Computed values

Crystal, Case, Functional, Remark, Result
polar Pca2_1 Hf₀.₅Zr₀.₅O₂(111) slab between the (0001) faces of two ruthenium electrodes shorted together, "6 cation planes thick, ordered alloy, hcp Ru strained to fit the film, abrupt single-domain model, polarization counted from cubic fluorite, with 1/2 O removed and 1/2 F added for each outermost cation at its top interface, polarized toward the top interface, planes counted from the interface that the polarization points away from", r2SCAN+rVV10, not checked against measurements, cation–anion polar displacement along the film normal in cation plane 1 0.15 Å; cation–anion polar displacement along the film normal in cation plane 2 0.18 Å; cation–anion polar displacement along the film normal in cation plane 3 0.17 Å; cation–anion polar displacement along the film normal in cation plane 4 0.17 Å; cation–anion polar displacement along the film normal in cation plane 5 0.17 Å
polar Pca2_1 Hf₀.₅Zr₀.₅O₂(111) slab between the (0001) faces of two cobalt electrodes shorted together, "6 cation planes thick, ordered alloy, hcp Co strained to fit the film, abrupt single-domain model, polarization counted from cubic fluorite, planes counted from the interface that the polarization points away from", r2SCAN+rVV10, not checked against measurements, cation–anion polar displacement along the film normal in cation plane 1 0.15 Å; cation–anion polar displacement along the film normal in cation plane 2 0.16 Å; cation–anion polar displacement along the film normal in cation plane 3 0.17 Å; cation–anion polar displacement along the film normal in cation plane 4 0.17 Å; cation–anion polar displacement along the film normal in cation plane 5 0.17 Å; cation–anion polar displacement along the film normal in cation plane 6 0.19 Å
tetragonal PbZr₀.₅Ti₀.₅O₃(001) film (space group P4mm) between two short-circuited NbO₂-terminated SrNbO₃(001) electrodes, "17 cation planes thick, ending in PbO, ordered alloy, cubic perovskite SrNbO3 strained to fit the film, abrupt single-domain model, planes counted from the interface that the polarization points away from", r2SCAN+rVV10, not checked against measurements, cation–anion polar displacement along the film normal in cation plane 1 0.47 Å; cation–anion polar displacement along the film normal in cation plane 2 0.35 Å; cation–anion polar displacement along the film normal in cation plane 3 0.48 Å; cation–anion polar displacement along the film normal in cation plane 4 0.36 Å; cation–anion polar displacement along the film normal in cation plane 5 0.48 Å; cation–anion polar displacement along the film normal in cation plane 6 0.35 Å
short-circuited MoSi₂(110)/wurtzite AlN(0001)/MoSi₂(110) capacitor, "8 cation planes thick, tetragonal MoSi2 strained to fit the film, abrupt single-domain model, planes counted from the interface that the polarization points away from", r2SCAN+rVV10, not checked against measurements; an electrode reconstructed, cation–anion polar displacement along the film normal in cation plane 1 0.57 Å; cation–anion polar displacement along the film normal in cation plane 2 0.59 Å; cation–anion polar displacement along the film normal in cation plane 3 0.59 Å; cation–anion polar displacement along the film normal in cation plane 4 0.59 Å; cation–anion polar displacement along the film normal in cation plane 5 0.59 Å; cation–anion polar displacement along the film normal in cation plane 6 0.59 Å
a shorted capacitor of wurtzite AlN (0001) between Si-ended CoSi2(111) electrodes, "8 cation planes thick, fluorite-type CoSi2 strained to fit the film, abrupt single-domain model, planes counted from the interface that the polarization points away from", r2SCAN+rVV10, not checked against measurements; an electrode reconstructed, cation–anion polar displacement along the film normal in cation plane 1 0.57 Å; cation–anion polar displacement along the film normal in cation plane 2 0.60 Å; cation–anion polar displacement along the film normal in cation plane 3 0.60 Å; cation–anion polar displacement along the film normal in cation plane 4 0.59 Å; cation–anion polar displacement along the film normal in cation plane 5 0.60 Å; cation–anion polar displacement along the film normal in cation plane 6 0.59 Å
"shorted PbZr₀.₅Ti₀.₅O₃-based FeCAP (P4mm phase, (001) orientation) with Cu(001) electrodes", "17 cation planes thick, ending in (Zr,Ti)O2, ordered alloy, fcc Cu strained to fit the film, abrupt single-domain model, planes counted from the interface that the polarization points away from", r2SCAN+rVV10, not checked against measurements, cation–anion polar displacement along the film normal in cation plane 1 0.34 Å; cation–anion polar displacement along the film normal in cation plane 2 0.39 Å; cation–anion polar displacement along the film normal in cation plane 3 0.33 Å; cation–anion polar displacement along the film normal in cation plane 4 0.43 Å; cation–anion polar displacement along the film normal in cation plane 5 0.33 Å; cation–anion polar displacement along the film normal in cation plane 6 0.44 Å
a shorted capacitor of polar (Pca21) ZrO2 (111) between Ru(0001) electrodes, "6 cation planes thick, hcp Ru strained to fit the film, abrupt single-domain model, polarization counted from cubic fluorite, polarized from bottom to top, with one O vacancy in the outermost layer at the top interface, one per 46 Å², neutral cell, planes counted from the interface that the polarization points away from", r2SCAN+rVV10, not checked against measurements, cation–anion polar displacement along the film normal in cation plane 1 0.16 Å; cation–anion polar displacement along the film normal in cation plane 2 0.18 Å; cation–anion polar displacement along the film normal in cation plane 3 0.17 Å; cation–anion polar displacement along the film normal in cation plane 4 0.17 Å; cation–anion polar displacement along the film normal in cation plane 5 0.18 Å; cation–anion polar displacement along the film normal in cation plane 6 0.22 Å
"shorted BaTiO₃-based FeCAP (P4mm phase, (001) orientation) with Pt(001) electrodes", "13 cation planes thick, ending in TiO2, fcc Pt strained to fit the film, abrupt single-domain model, planes counted from the interface that the polarization points away from", r2SCAN+rVV10, not checked against measurements, cation–anion polar displacement along the film normal in cation plane 1 0.01 Å; cation–anion polar displacement along the film normal in cation plane 2 0.07 Å; cation–anion polar displacement along the film normal in cation plane 3 0.09 Å; cation–anion polar displacement along the film normal in cation plane 4 0.07 Å; cation–anion polar displacement along the film normal in cation plane 5 0.09 Å; cation–anion polar displacement along the film normal in cation plane 6 0.07 Å